Relaxed structures from a DFT study of Re on W's site at the 1/2⟨111⟩ 71° mixed dislocation in W (Im-3m)

They can include metastable forms and reference structures, such as a clean host or a free molecule. Learned potentials proposed many of the starting structures, and made any amorphous part.

The defect in the dipole's cell (ReW608), relaxed in PBEsol with the first 426 atoms held:
609
Lattice="37.532 0 -0.4553 1.2473 31.2353 0.4388 0 0 8.1959" pbc="T T T"
W 36.922 8.81 -0.157
W 33.022 10.916 -0.154
W 36.726 13.341 -0.213
W 25.342 1.913 -0.13
W 33.29 2.059 -0.055
W 29.279 4.149 -0.1
W 21.42 4.219 -0.142
W 37.208 4.397 -0.07
W 25.363 6.362 -0.116
W 33.159 6.452 -0.11
W 17.566 6.561 -0.118
W 29.231 8.595 -0.12
W 21.526 8.669 -0.101
W 25.385 10.83 -0.106
W 17.797 11.057 -0.054
W 29.192 13.066 -0.135
W 21.614 13.177 -0.065
W 37.399 0.061 0.01
W 13.908 8.953 -0.039
W 6.756 9.249 0.12
W 10.371 11.446 0.058
W 2.994 11.273 0.212
W 26.29 24.372 0.174
W 22.369 26.709 0.159
W 22.564 31.059 0.244
W 3.523 6.744 0.343
W 26.559 28.706 0.284
W 30.724 26.583 0.443
W 30.574 30.956 0.372
W 3.838 2.419 0.469
W 34.691 28.949 0.456
W 7.907 4.784 0.565
W 35.304 20.107 0.642
W 34.958 24.601 0.555
W 20.04 2.066 0.737
W 11.978 2.424 0.666
W 35.546 11.012 0.735
W 35.432 15.554 0.689
W 31.661 17.626 0.715
W 31.445 22.164 0.694
W 27.98 1.911 0.811
W 24.043 4.155 0.781
W 31.907 4.207 0.823
W 16.131 4.413 0.751
W 27.957 6.356 0.797
W 20.171 6.474 0.792
W 35.771 6.537 0.798
W 12.288 6.76 0.789
W 24.091 8.611 0.802
W 31.803 8.641 0.783
W 16.423 8.842 0.838
W 27.934 10.818 0.79
W 20.313 10.959 0.836
W 24.13 13.098 0.822
W 31.718 13.124 0.751
W 27.919 15.289 0.785
W 24.166 17.601 0.849
W 27.91 19.725 0.782
W 35.968 2.169 0.872
W 12.826 11.303 0.92
W 20.399 15.504 0.876
W 24.369 22.143 0.865
W 9.076 9.259 1.008
W 1.271 26.945 0.972
W 5.451 11.428 1.072
W 1.678 13.475 1.123
W 1.591 18.018 1.079
W 25.101 26.576 1.12
W 21.138 28.942 1.104
W 1.912 8.925 1.174
W 25.244 30.956 1.188
W 2.36 4.516 1.311
W 6.277 6.861 1.318
W 29.261 28.708 1.277
W 33.258 31.059 1.315
W 2.561 0.18 1.399
W 6.558 2.53 1.437
W 29.542 24.377 1.395
W 33.459 26.722 1.402
W 37.383 29.07 1.386
W 37.806 20.226 1.523
W 33.908 22.313 1.539
W 37.581 24.701 1.46
W 14.682 2.297 1.61
W 10.719 4.663 1.593
W 34.229 13.221 1.635
W 37.92 15.684 1.569
W 34.142 17.763 1.59
W 30.37 19.81 1.641
W 22.698 1.971 1.667
W 30.627 1.967 1.747
W 26.66 4.128 1.707
W 18.784 4.309 1.671
W 34.549 4.293 1.742
W 22.768 6.404 1.702
W 30.556 6.389 1.712
W 14.949 6.658 1.708
W 26.66 8.584 1.707
W 18.968 8.748 1.732
W 34.368 8.715 1.682
W 30.483 10.849 1.685
W 22.843 10.88 1.731
W 26.659 13.057 1.709
W 30.436 15.331 1.663
W 26.661 17.521 1.716
W 26.745 21.979 1.705
W 11.452 9.096 1.848
W 15.3 11.17 1.795
W 19.111 13.28 1.779
W 22.894 15.396 1.759
W 22.994 19.936 1.793
W 7.911 11.514 1.931
W 23.532 24.479 1.924
W 4.376 9.074 2.019
W 4.16 13.613 1.998
W 23.842 28.814 2.048
W 19.877 31.177 2.043
W 0.517 11.131 2.072
W 27.912 26.455 2.149
W 27.909 30.916 2.146
W 0.861 6.637 2.158
W 31.981 28.82 2.245
W 35.952 31.177 2.249
W 1.129 2.289 2.257
W 5.096 4.655 2.27
W 36.144 26.841 2.329
W 9.261 2.533 2.429
W 36.43 22.428 2.415
W 32.297 24.494 2.371
W 17.369 2.176 2.541
W 9.531 6.867 2.54
W 36.726 13.341 2.519
W 32.94 15.429 2.542
W 36.627 17.897 2.471
W 32.826 19.965 2.501
W 25.342 1.913 2.602
W 29.279 4.149 2.632
W 21.42 4.219 2.59
W 13.451 4.529 2.555
W 25.363 6.362 2.616
W 33.159 6.452 2.622
W 17.566 6.561 2.614
W 29.231 8.595 2.612
W 21.526 8.669 2.631
W 36.922 8.81 2.575
W 25.385 10.83 2.626
W 33.022 10.916 2.578
W 29.192 13.066 2.597
W 25.4 15.314 2.639
W 29.167 17.53 2.582
W 29.065 21.989 2.593
W 37.399 0.061 2.742
W 33.29 2.059 2.677
W 37.208 4.397 2.662
W 13.908 8.953 2.693
W 17.797 11.057 2.678
W 21.614 13.177 2.667
W 21.683 17.723 2.705
W 25.449 19.793 2.655
W 10.371 11.446 2.79
W 2.529 29.18 2.769
W 6.756 9.249 2.852
W 2.994 11.273 2.944
W 2.88 15.809 2.904
W 26.289 24.372 2.905
W 22.369 26.709 2.891
W 26.559 28.706 3.016
W 22.564 31.059 2.976
W 3.523 6.744 3.075
W 30.574 30.956 3.104
W 3.838 2.419 3.201
W 30.724 26.583 3.175
W 34.69 28.949 3.188
W 7.907 4.784 3.297
W 34.958 24.601 3.287
W 11.978 2.424 3.398
W 35.432 15.554 3.421
W 31.661 17.626 3.447
W 35.304 20.107 3.374
W 31.445 22.164 3.426
W 27.98 1.911 3.543
W 20.04 2.066 3.469
W 24.043 4.155 3.513
W 16.131 4.413 3.483
W 27.957 6.356 3.529
W 20.171 6.474 3.524
W 35.771 6.537 3.53
W 12.288 6.76 3.521
W 24.091 8.611 3.534
W 31.803 8.641 3.515
W 27.934 10.818 3.522
W 35.546 11.012 3.467
W 31.718 13.124 3.483
W 27.919 15.289 3.517
W 27.909 19.725 3.514
W 35.968 2.169 3.604
W 31.907 4.207 3.555
W 16.423 8.842 3.57
W 20.313 10.959 3.568
W 24.13 13.098 3.554
W 20.399 15.504 3.608
W 24.166 17.601 3.581
W 24.369 22.143 3.597
W 9.076 9.259 3.741
W 12.826 11.303 3.652
W 1.271 26.945 3.704
W 5.451 11.428 3.804
W 1.591 18.018 3.811
W 21.138 28.942 3.835
W 1.912 8.925 3.906
W 1.678 13.475 3.855
W 25.101 26.576 3.852
W 25.244 30.956 3.92
W 2.36 4.516 4.043
W 6.277 6.861 4.05
W 29.261 28.708 4.009
W 33.258 31.059 4.047
W 2.561 0.18 4.131
W 29.542 24.378 4.127
W 33.459 26.722 4.134
W 37.383 29.07 4.118
W 6.558 2.53 4.169
W 37.581 24.701 4.192
W 14.682 2.297 4.342
W 10.719 4.663 4.325
W 37.92 15.684 4.301
W 34.142 17.763 4.322
W 37.806 20.226 4.255
W 33.908 22.313 4.271
W 22.698 1.971 4.399
W 26.66 4.128 4.439
W 18.784 4.309 4.403
W 22.768 6.404 4.434
W 30.556 6.389 4.444
W 14.949 6.658 4.44
W 26.66 8.584 4.439
W 34.368 8.715 4.414
W 30.483 10.849 4.417
W 26.659 13.057 4.441
W 34.229 13.221 4.367
W 30.436 15.331 4.395
W 26.661 17.521 4.448
W 30.37 19.81 4.373
W 26.745 21.979 4.436
W 30.627 1.967 4.479
W 34.549 4.293 4.474
W 18.968 8.748 4.464
W 22.843 10.88 4.463
W 15.3 11.17 4.526
W 19.111 13.28 4.511
W 22.894 15.396 4.491
W 22.995 19.936 4.525
W 11.452 9.096 4.58
W 7.911 11.514 4.663
W 4.16 13.613 4.73
W 23.532 24.479 4.656
W 4.376 9.074 4.751
W 0.517 11.131 4.804
W 23.842 28.814 4.78
W 19.877 31.177 4.775
W 0.861 6.637 4.89
W 27.912 26.455 4.881
W 27.908 30.916 4.878
W 1.129 2.289 4.989
W 5.096 4.655 5.002
W 31.981 28.82 4.977
W 35.952 31.177 4.981
W 36.43 22.428 5.147
W 32.297 24.494 5.102
W 36.144 26.841 5.061
W 9.261 2.533 5.161
W 36.627 17.897 5.203
W 32.826 19.965 5.233
W 25.342 1.913 5.334
W 17.369 2.176 5.273
W 21.42 4.219 5.322
W 13.451 4.529 5.287
W 25.363 6.362 5.348
W 17.566 6.561 5.346
W 9.53 6.866 5.272
W 29.231 8.595 5.344
W 36.922 8.81 5.307
W 33.022 10.916 5.31
W 29.192 13.066 5.329
W 36.726 13.341 5.251
W 32.94 15.429 5.274
W 29.167 17.53 5.314
W 29.065 21.989 5.325
W 33.29 2.059 5.409
W 29.279 4.149 5.364
W 37.207 4.397 5.394
W 33.159 6.452 5.354
W 21.526 8.669 5.363
W 13.908 8.953 5.425
W 25.385 10.83 5.358
W 17.797 11.057 5.41
W 21.614 13.177 5.399
W 25.4 15.314 5.371
W 21.683 17.723 5.437
W 25.449 19.793 5.387
W 37.399 0.061 5.474
W 10.371 11.446 5.522
W 2.529 29.18 5.501
W 6.756 9.249 5.584
W 2.88 15.809 5.636
W 26.29 24.372 5.637
W 22.369 26.709 5.623
W 2.994 11.273 5.676
W 26.559 28.706 5.748
W 22.564 31.059 5.708
W 3.523 6.744 5.807
W 30.574 30.956 5.836
W 3.838 2.419 5.933
W 30.724 26.583 5.907
W 34.69 28.949 5.92
W 7.907 4.784 6.029
W 34.958 24.601 6.019
W 11.978 2.424 6.13
W 35.304 20.107 6.106
W 20.04 2.066 6.201
W 24.043 4.155 6.245
W 16.131 4.413 6.215
W 31.803 8.641 6.246
W 35.546 11.012 6.199
W 31.718 13.124 6.215
W 27.919 15.289 6.249
W 35.432 15.554 6.153
W 31.661 17.626 6.179
W 27.909 19.725 6.246
W 31.445 22.164 6.158
W 27.98 1.911 6.275
W 35.968 2.169 6.336
W 31.907 4.207 6.287
W 27.957 6.356 6.261
W 20.171 6.474 6.256
W 35.771 6.537 6.262
W 12.288 6.76 6.253
W 24.091 8.611 6.266
W 16.423 8.842 6.302
W 27.934 10.818 6.254
W 20.313 10.959 6.3
W 24.13 13.098 6.286
W 20.399 15.504 6.34
W 24.166 17.601 6.313
W 24.369 22.143 6.329
W 12.826 11.303 6.384
W 1.271 26.945 6.436
W 9.076 9.26 6.472
W 5.451 11.428 6.536
W 1.591 18.018 6.543
W 1.912 8.925 6.638
W 1.678 13.475 6.587
W 25.101 26.576 6.584
W 21.138 28.942 6.567
W 29.261 28.708 6.741
W 25.244 30.956 6.652
W 2.36 4.516 6.775
W 6.277 6.861 6.782
W 33.258 31.059 6.779
W 2.561 0.18 6.863
W 6.558 2.53 6.901
W 29.542 24.377 6.859
W 37.581 24.701 6.924
W 33.459 26.722 6.866
W 37.383 29.07 6.85
W 37.92 15.684 7.033
W 37.806 20.226 6.987
W 33.908 22.313 7.003
W 22.698 1.971 7.132
W 14.682 2.297 7.074
W 18.784 4.309 7.135
W 10.719 4.663 7.057
W 34.368 8.715 7.146
W 30.483 10.849 7.149
W 34.229 13.221 7.099
W 30.436 15.331 7.127
W 34.142 17.763 7.054
W 30.37 19.81 7.105
W 30.627 1.967 7.211
W 26.66 4.128 7.171
W 34.549 4.293 7.206
W 22.768 6.404 7.166
W 30.556 6.389 7.176
W 14.949 6.658 7.172
W 26.66 8.584 7.171
W 18.968 8.748 7.196
W 22.843 10.88 7.195
W 26.659 13.057 7.173
W 19.111 13.28 7.243
W 22.894 15.396 7.223
W 26.661 17.521 7.18
W 26.745 21.979 7.169
W 11.452 9.096 7.312
W 15.3 11.17 7.259
W 22.995 19.936 7.257
W 7.911 11.514 7.395
W 23.532 24.479 7.388
W 4.376 9.074 7.483
W 0.517 11.131 7.536
W 4.16 13.613 7.462
W 23.842 28.814 7.512
W 19.877 31.177 7.507
W 0.861 6.637 7.622
W 27.912 26.455 7.613
W 27.909 30.916 7.61
W 1.129 2.289 7.721
W 5.096 4.655 7.734
W 31.981 28.82 7.709
W 35.952 31.177 7.713
W 32.297 24.494 7.835
W 36.144 26.841 7.793
W 9.261 2.532 7.893
W 36.627 17.897 7.935
W 36.43 22.428 7.879
W 17.369 2.176 8.005
W 13.451 4.529 8.019
W 9.531 6.866 8.004
W 32.94 15.429 8.006
W 29.167 17.53 8.046
W 32.826 19.965 7.965
W 25.4 15.314 8.103
W 25.449 19.793 8.119
W 29.065 21.989 8.057
W 21.683 17.723 8.169
W 2.529 29.18 8.234
W 2.88 15.809 8.368
W 6.654 13.709 0.132
W 7.911 0.322 0.569
W 15.943 0.062 0.671
W 16.62 13.393 0.892
W 16.708 17.961 0.935
W 20.52 20.069 0.919
W 9.16 13.718 0.997
W 12.926 15.845 0.955
W 9.162 18.182 1.006
W 5.339 20.391 1.029
W 12.975 20.365 0.98
W 1.453 22.524 1.032
W 16.852 22.491 0.983
W 9.167 22.655 1.003
W 20.871 24.581 1.006
W 13.049 24.83 1.008
W 5.266 24.85 1.002
W 17.036 26.929 1.043
W 9.16 27.111 1.009
W 5.194 29.272 0.968
W 13.122 29.266 1.047
W 5.385 15.908 1.051
W 10.575 0.282 1.526
W 15.42 15.736 1.838
W 19.2 17.847 1.822
W 11.655 13.639 1.864
W 7.903 15.952 1.929
W 11.69 18.144 1.891
W 15.506 20.282 1.878
W 7.889 20.422 1.923
W 19.396 22.397 1.876
W 4.019 22.598 1.931
W 11.73 22.629 1.906
W 15.648 24.764 1.922
W 7.866 24.882 1.916
W 3.914 27.032 1.891
W 11.777 27.081 1.932
W 7.841 29.326 1.904
W 4.103 18.115 1.963
W 19.689 26.826 1.963
W 15.78 29.172 1.978
W 5.246 0.282 2.342
W 13.256 0.179 2.469
W 14.136 13.517 2.74
W 17.909 15.621 2.723
W 10.42 15.927 2.807
W 14.205 18.066 2.778
W 6.629 18.174 2.85
W 18.023 20.183 2.769
W 10.437 20.413 2.819
W 21.912 22.286 2.753
W 6.593 22.644 2.833
W 14.291 22.57 2.814
W 18.254 24.678 2.832
W 2.662 24.786 2.824
W 10.459 24.874 2.83
W 6.542 27.09 2.815
W 10.479 29.325 2.845
W 6.654 13.709 2.864
W 2.8 20.323 2.869
W 14.399 27.017 2.854
W 18.451 29.062 2.905
W 7.912 0.322 3.3
W 15.943 0.062 3.403
W 16.619 13.394 3.624
W 9.16 13.719 3.729
W 12.926 15.845 3.687
W 16.709 17.96 3.667
W 9.163 18.186 3.739
W 20.52 20.069 3.651
W 12.975 20.363 3.717
W 16.849 22.491 3.716
W 9.164 22.655 3.741
W 20.87 24.58 3.738
W 13.051 24.832 3.746
W 5.265 24.85 3.734
W 9.162 27.108 3.742
W 5.194 29.271 3.7
W 5.386 15.909 3.783
W 5.339 20.391 3.76
W 1.453 22.524 3.764
W 17.036 26.929 3.775
W 13.122 29.267 3.779
W 10.575 0.282 4.258
W 11.655 13.639 4.596
W 15.42 15.737 4.57
W 19.2 17.847 4.554
W 11.691 18.144 4.625
W 15.505 20.281 4.611
W 19.397 22.397 4.608
W 7.865 24.881 4.65
W 3.914 27.032 4.623
W 7.84 29.327 4.636
W 7.902 15.952 4.661
W 4.103 18.115 4.695
W 7.888 20.423 4.657
W 4.02 22.598 4.663
W 11.73 22.629 4.65
W 15.647 24.765 4.655
W 19.689 26.826 4.695
W 11.778 27.081 4.666
W 15.779 29.172 4.709
W 5.246 0.282 5.074
W 13.256 0.18 5.201
W 14.137 13.516 5.472
W 17.91 15.62 5.455
W 10.42 15.927 5.539
W 14.207 18.062 5.511
W 18.022 20.183 5.501
W 21.912 22.286 5.485
W 6.542 27.089 5.547
W 6.654 13.709 5.596
W 6.63 18.175 5.581
W 2.799 20.323 5.6
W 10.438 20.415 5.557
W 6.589 22.644 5.566
W 14.288 22.571 5.552
W 18.253 24.677 5.564
W 2.661 24.786 5.556
W 10.46 24.872 5.567
W 14.401 27.02 5.587
W 18.451 29.063 5.637
W 10.479 29.325 5.576
W 7.912 0.322 6.032
W 15.943 0.061 6.135
W 16.619 13.394 6.356
W 12.926 15.845 6.42
W 16.708 17.961 6.399
W 20.52 20.069 6.383
W 12.976 20.363 6.449
W 16.85 22.491 6.447
W 5.194 29.272 6.432
W 9.16 13.719 6.461
W 5.385 15.908 6.515
W 9.163 18.185 6.47
W 5.339 20.391 6.493
W 1.453 22.524 6.496
W 9.164 22.656 6.473
W 20.871 24.581 6.47
W 13.05 24.832 6.478
W 5.265 24.851 6.466
W 17.036 26.929 6.507
W 9.161 27.109 6.474
W 13.122 29.267 6.511
W 10.575 0.282 6.99
W 11.655 13.639 7.328
W 15.421 15.736 7.302
W 19.2 17.847 7.286
W 15.504 20.282 7.342
W 19.398 22.397 7.34
W 7.902 15.951 7.393
W 4.103 18.115 7.427
W 11.69 18.145 7.356
W 7.89 20.423 7.388
W 4.018 22.598 7.395
Re 11.729 22.629 7.376
W 15.646 24.764 7.387
W 7.866 24.881 7.381
W 19.689 26.826 7.427
W 3.913 27.032 7.355
W 11.777 27.08 7.397
W 15.78 29.173 7.442
W 7.84 29.327 7.367
W 5.246 0.281 7.806
W 13.255 0.179 7.933
W 14.136 13.516 8.204
W 17.91 15.62 8.187
W 14.205 18.065 8.242
W 18.023 20.183 8.232
W 21.912 22.286 8.217
W 10.42 15.927 8.271
W 6.629 18.174 8.313
W 2.799 20.323 8.332
W 10.437 20.413 8.282
W 6.591 22.644 8.297
W 14.29 22.571 8.278
W 18.254 24.678 8.296
W 2.662 24.787 8.288
W 10.46 24.874 8.294
W 14.4 27.019 8.318
W 6.542 27.09 8.279
W 10.479 29.325 8.308
W 18.451 29.062 8.369

The defect in the perfect supercell (ReW215), relaxed in PBEsol with the first 36 atoms held:
216
Lattice="20.6059 0 -0.9107 11.5908 20.0759 0 0 0 8.1959" pbc="T T T"
W 7.727 8.923 0
W 11.591 11.153 0
W 23.182 13.384 0
W 19.318 15.615 0
W 10.303 8.923 0.911
W 6.439 11.153 0.911
W 18.03 13.384 0.911
W 21.894 15.615 0.911
W 9.015 6.692 1.821
W 9.015 11.153 1.821
W 20.606 13.384 1.821
W 20.606 17.845 1.821
W 7.727 8.923 2.732
W 11.591 11.153 2.732
W 23.182 13.384 2.732
W 19.318 15.615 2.732
W 10.303 8.923 3.643
W 6.439 11.153 3.643
W 18.03 13.384 3.643
W 21.894 15.615 3.643
W 9.015 6.692 4.553
W 9.015 11.153 4.553
W 20.606 13.384 4.553
W 20.606 17.845 4.553
W 7.727 8.923 5.464
W 11.591 11.153 5.464
W 23.182 13.384 5.464
W 19.318 15.615 5.464
W 10.303 8.923 6.375
W 6.439 11.153 6.375
W 18.03 13.384 6.375
W 21.894 15.615 6.375
W 9.015 6.692 7.285
W 9.015 11.153 7.285
W 20.606 13.384 7.285
W 20.606 17.845 7.285
W 20.604 0.004 -0.908
W 7.727 0 0
W 15.458 0.002 0
W 3.862 2.231 0.002
W 11.591 2.231 0
Re 19.318 2.231 0.001
W 7.727 4.461 0
W 15.458 4.46 0.001
W 23.179 4.46 0.001
W 3.863 6.691 0
W 11.591 6.692 0
W 19.318 6.689 0.001
W 15.455 8.922 0.001
W 23.181 8.922 0
W 19.318 11.153 0
W 7.728 13.384 0
W 15.454 13.385 0
W 11.591 15.615 0
W 27.046 15.615 0.001
W 15.454 17.846 0
W 23.182 17.846 0
W 2.572 0.002 0.911
W 10.303 0 0.911
W 18.033 0.005 0.91
W 6.439 2.231 0.911
W 14.169 2.231 0.91
W 21.89 2.231 0.91
W 10.303 4.461 0.911
W 18.032 4.459 0.91
W 6.439 6.692 0.911
W 14.167 6.691 0.911
W 21.893 6.69 0.91
W 18.03 8.922 0.911
W 14.167 11.153 0.911
W 21.893 11.153 0.911
W 10.303 13.384 0.911
W 25.758 13.385 0.911
W 14.166 15.615 0.911
W 10.303 17.849 0.911
W 18.03 17.846 0.911
W 25.758 17.846 0.911
W 5.151 0 1.822
W 12.88 0 1.821
W 20.603 0.006 1.817
W 9.015 2.231 1.822
W 16.749 2.231 1.818
W 5.151 4.461 1.822
W 12.88 4.461 1.821
W 20.603 4.457 1.818
W 16.742 6.692 1.823
W 5.151 8.922 1.821
W 12.879 8.922 1.822
W 20.605 8.921 1.821
W 16.742 11.153 1.822
W 24.469 11.153 1.822
W 12.879 13.384 1.821
W 9.016 15.615 1.822
W 16.742 15.615 1.822
W 24.47 15.615 1.822
W 12.877 17.847 1.821
W 28.333 17.845 1.823
W 7.727 0 2.732
W 15.457 0.001 2.732
W 3.864 2.231 2.733
W 11.592 2.231 2.732
W 19.318 2.231 2.727
W 7.727 4.461 2.732
W 15.457 4.461 2.732
W 3.863 6.691 2.732
W 11.591 6.692 2.732
W 19.317 6.69 2.732
W 15.455 8.921 2.733
W 23.181 8.922 2.732
W 19.318 11.153 2.732
W 7.727 13.384 2.733
W 15.454 13.384 2.732
W 11.59 15.616 2.732
W 27.046 15.616 2.733
W 15.453 17.846 2.732
W 23.182 17.846 2.732
W 30.908 17.848 2.732
W 2.574 0.002 3.642
W 10.304 0 3.643
W 18.033 0.004 3.642
W 6.438 2.231 3.643
W 14.17 2.231 3.641
W 21.89 2.231 3.642
W 2.574 4.46 3.642
W 10.304 4.461 3.643
W 18.032 4.458 3.642
W 6.439 6.692 3.643
W 14.167 6.691 3.644
W 21.892 6.689 3.641
W 18.03 8.922 3.644
W 14.167 11.153 3.643
W 21.893 11.152 3.643
W 10.303 13.384 3.643
W 25.758 13.384 3.643
W 14.166 15.616 3.643
W 18.03 17.846 3.643
W 25.758 17.846 3.644
W 5.15 0 4.554
W 12.88 0 4.553
W 20.604 0.003 4.555
W 9.015 2.231 4.553
W 16.746 2.231 4.555
W 5.151 4.461 4.554
W 12.88 4.461 4.553
W 20.604 4.458 4.555
W 16.744 6.689 4.556
W 5.151 8.922 4.554
W 12.879 8.922 4.553
W 20.605 8.922 4.553
W 16.742 11.153 4.554
W 24.469 11.153 4.554
W 12.879 13.385 4.553
W 9.016 15.615 4.554
W 16.742 15.615 4.554
W 24.47 15.616 4.553
W 12.877 17.849 4.551
W 28.335 17.849 4.556
W 7.727 0 5.464
W 15.456 0.002 5.465
W 3.86 2.231 5.467
W 11.593 2.231 5.464
W 19.318 2.231 5.471
W 7.727 4.461 5.464
W 15.456 4.46 5.466
W 23.179 4.461 5.465
W 3.863 6.691 5.464
W 11.591 6.692 5.464
W 19.318 6.69 5.465
W 15.455 8.922 5.465
W 23.181 8.921 5.464
W 19.318 11.153 5.464
W 7.728 13.385 5.464
W 15.454 13.385 5.464
W 11.591 15.615 5.464
W 27.046 15.616 5.465
W 15.454 17.846 5.464
W 23.182 17.846 5.464
W 2.573 0.001 6.376
W 10.303 0 6.375
W 18.033 0.005 6.379
W 6.438 2.231 6.375
W 14.166 2.231 6.374
W 21.887 2.231 6.38
W 10.303 4.461 6.375
W 18.034 4.456 6.38
W 6.439 6.692 6.375
W 14.168 6.691 6.375
W 21.894 6.692 6.374
W 18.03 8.922 6.376
W 14.167 11.153 6.375
W 21.894 11.153 6.374
W 10.303 13.384 6.375
W 25.758 13.384 6.375
W 14.166 15.616 6.374
W 10.304 17.848 6.376
W 18.03 17.846 6.375
W 25.758 17.846 6.375
W 5.15 0 7.286
W 12.879 0 7.285
W 9.016 2.231 7.285
W 16.747 2.231 7.287
W 5.15 4.461 7.286
W 12.879 4.461 7.286
W 20.604 4.458 7.287
W 16.743 6.69 7.287
W 5.151 8.922 7.285
W 12.879 8.922 7.286
W 20.605 8.922 7.286
W 16.742 11.153 7.286
W 24.469 11.153 7.286
W 12.879 13.384 7.285
W 9.016 15.616 7.286
W 16.742 15.615 7.285
W 24.47 15.615 7.286
W 12.879 17.845 7.285
W 28.334 17.848 7.287
